Within RPBE//r2SCAN+rVV10, the reaction HCl(g) → HCl(surface, split or whole) on reconstructed (101) surface of α-cristobalite SiO₂ with NH₂, with 3.7 HCl per nm² adsorbed (1.63 nm² cell) (remark: not checked against measurements; the surface is metastable, as it has a lower form) is found to have a mean energy of reaction for building up this coverage from zero of -0.63 eV and a mean ΔE_rxn from 2.5 nm⁻² up to this coverage of -0.62 eV.

The reaction S(g) → S(surface) on S-covered Au(100) at a coverage of 3.0 S atoms/nm², starting from the clean surface (1.34 nm² cell) was studied in rev-vdW-DF2//r2SCAN+rVV10 (remark: r2SCAN+rVV10 missed its lab check), where its mean energy of reaction for building up this coverage from zero equals -3.84 eV.